First-principles data

Cu in Fm-3m, cleavage through a sheet of Mn on Cu sites in the (111) plane, 4.52 Mn per nm² or 1 per 4 primitive cells of the plane, neutral cell, cut between atomic planes 2.06 Å apart
functional: r²SCAN+rVV10 on r²SCAN geometries
remark: the same calculation in r2SCAN missed its lab check
change in relaxed cleavage energy per manganese atom (energy of segregation from the crystal to the cleaved surface, negative means embrittlement): -0.22 eV
relative shift of the relaxed separation work from the pure-crystal value: -4.3 %